Simulation summary

With r2SCAN, we obtain for MgNi2Pd2Ag4 [Immm] (remark: doubtful: the cells may be in different spin or electronic states, so their differences needn't come from the stated change) a mixing enthalpy with respect to I4/mmm MgPd<sub>4</sub>Ag<sub>4</sub> and I4/mmm MgNi<sub>4</sub>Ag<sub>4</sub> of 24.6 meV atom⁻¹.